Calculated properties

ordered In0.4Al0.6P (space group Imm2), (1 0 0) face, slab thickness = 8.0 Å / PBEsol / electron affinity 4.24 eV
BiSbSeTe2 (space group R3m), 2D sheet, 2 monolayers / r²SCAN+D3(BJ) (remark: doubtful) / electron affinity 4.15 eV
rock-salt barium monoselenide, (1 1 0) face, slab thickness = 9.4 Å / HSE06@PBE / electron affinity 1.75 eV [experimental value: BaSe (cubic, Fm-3m): electron affinity 0.95 eV (298 K)]
GeSi5 (space group P3m1), (11-20) face, 3.9 Å slab, dangling bonds saturated with H / PBE / electron affinity 2.90 eV
Bi3SbTe6 (space group Pm), 2D sheet, 2 monolayers / rev-vdW-DF2 (remark: doubtful) / electron affinity 4.62 eV
Ta3N5 (tritantalum pentanitride), (001) slab, ≈10-Å-thick layer / HSE06@PBE / electron affinity 3.00 eV
Li2Sr2CTe (space group Pmn21), (100) surface, 6.2 Å film / PBEsol / electron affinity 2.90 eV
GeSiO4 (space group P21), (001) surface, 14.1 Å film / HSE06@PBE / electron affinity 4.68 eV